According to DFT-r2SCAN, rhombohedral TlSeO4 [R-3] has a splitting of the top two valence bands of 0.38 eV.

According to r2SCAN+rVV10, rhombohedral lithium lead cadmium bromide (Li2PbCdBr6) [R3] has a splitting of the top two valence bands of 0.44 eV.

At the DFT-r2SCAN level, tetragonal LiYAsH [P4/nmm] shows a splitting of the top two valence bands of 0.00 eV.

According to r2SCAN+rVV10, Ba2SnAsP [P21/m] has a splitting of the top two valence bands of 0.18 eV.

At the DFT-r2SCAN level, SrCe2ZnN4 [Cmcm] shows a splitting of the top two valence bands of 0.00 eV.

At the DFT-r2SCAN level, ZnBeSe2 [Pmc21] shows a splitting of the top two valence bands of 0.07 eV.

At the DFT-r2SCAN level, orthorhombic Y2SiO5 [Pnma] shows a splitting of the top two valence bands of 0.00 eV.

At the r2SCAN+rVV10 level, C4H9CdCl3N2O [P21/c] shows a splitting of the top two valence bands of 0.00 eV.

According to r2SCAN+rVV10, tetragonal RbK2OBr [P4/mmm] has a splitting of the top two valence bands of 0.08 eV.

At the DFT-r2SCAN level, monoclinic NbAsO4 [P2_1] shows a splitting of the top two valence bands of 0.00 eV.

According to DFT-r2SCAN, monoclinic lead niobium fluoride (PbNbF7) [P2_1/m] has a splitting of the top two valence bands of 0.03 eV.

According to DFT-r2SCAN, ilmenite-type CuVO3 [R-3] has a splitting of the top two valence bands of 0.00 eV.

At the DFT-r2SCAN level, Ac2MgZrO6 [P21/c] shows a splitting of the top two valence bands of 0.00 eV.

According to DFT-r2SCAN, orthorhombic tantalum nickel selenide (Ta2Ni3Se8) [Pbam] has a splitting of the top two valence bands of 0.00 eV.

At the DFT-r2SCAN level, trigonal rubidium scandium oxide (Rb2Sc4O7) [P-31m] shows a splitting of the top two valence bands of 0.00 eV.

According to r2SCAN+rVV10, tetragonal TlCdClF2 [P4mm] has a splitting of the top two valence bands of 1.19 eV.

At the r2SCAN+rVV10 level, triclinic C34H44 [P-1] shows a splitting of the top two valence bands of 0.94 eV.

At the DFT-r2SCAN level, tetragonal lithium strontium nitride (Li4SrN2) [I4_1/amd] shows a splitting of the top two valence bands of 0.07 eV.

At the r2SCAN+rVV10 level, C22H22Cl2S2 [P-1] shows a splitting of the top two valence bands of 0.45 eV.

According to r2SCAN+rVV10, orthorhombic NdSeCl [Pnma] has a splitting of the top two valence bands of 0.00 eV.

At the r2SCAN+rVV10 level, rhombohedral sodium yttrium indium bromide (Na2YInBr6) [R3] shows a splitting of the top two valence bands of 1.31 eV.

At the r2SCAN+rVV10 level, K2NaRhCl6 [P-3m1] shows a splitting of the top two valence bands of 0.00 eV.

According to r2SCAN+rVV10, triclinic AsN2H6 [P-1] has a splitting of the top two valence bands of 1.28 eV.

At the r2SCAN+rVV10 level, monoclinic Sr3S2Cl2 [C2/m] shows a splitting of the top two valence bands of 0.00 eV.